First-principles data

- cubic-derived (Fm-3m) HfO2 (100) film with 6 layers of metal ions and vacuum on both sides, 2 H2O adsorbed on each surface per 25 Å² cell: PBEsol on r²SCAN+rVV10 geometries (remark: the same calculation in r2SCAN+rVV10 missed its lab check; the film left that phase as it relaxed, and what it became depends on the search; the bare film was held to its symmetry) binding energy per adsorbed H2O relative to the pristine film (negative for favorable binding) -2.481 eV